At the r2SCAN level, a Si vacancy near the SiO2/relaxed Si0.5Ge0.5(001) interface (1.8 Å into the Si0.5Ge0.5 from interface 2, at a site bonded to 1 Ge + 1 O + 2 Si) (remark: one site in one model; one charge is only metastable; the defect moves or rebonds away from this site; includes a wider rearrangement of the stack; the same calculation in HSE06 missed its lab check) shows a (+2/+1) charge transition level above the VBM of Si0.5Ge0.5 of -0.48 eV.

At the HISS level, P on Si's site with added H near the interface of pseudomorphic Si0.5Ge0.5 on Si(001) (d_int = 3.4 Å (in Si, from interface #1)) (remark: one site in one model; one charge is only metastable; the passivant doesn't stay bonded at the defect; its depth differs with its charge; the same calculation in HSE06 missed its lab check) shows a (+1/0) charge transition level above the VBM of Si0.5Ge0.5 of -0.08 eV.

At the TASK level, a near-interface V_Ge for HfO2/SiO2 on Si0.5Ge0.5(001) with the in-plane lattice constant of Si (site 1.7 Å inside Si0.5Ge0.5 from interface 1, where the upper (001) face of Si0.5Ge0.5 meets SiO2, with 4 Si nearest neighbours) (remark: one site in one model; one charge is only metastable; the defect moves or rebonds away from this site; includes a wider rearrangement of the stack; not converged with the cell's size; the same calculation in HSE06 missed its lab check) shows a (+1/0) charge transition level above the VBM of Si0.5Ge0.5 of -0.30 eV.